Calculated properties

alpha-cristobalite SiO2 (101) surface carrying 4.9 × 10¹⁴ single silanols/cm², band of the antisymmetric Mo-Cl stretch of Cl bonded to Mo (one mode per cell) at the reacting site after the step O-MoCl4* + H2S → O-MoCl3(SH)* + HCl (earlier: MoCl5 binds at O-H and loses Cl as HCl), 1.6 nm² supercell
functional: rev-vdW-DF2
remark: the product may have lower forms
average length of the stretching bonds: 2.297 angstrom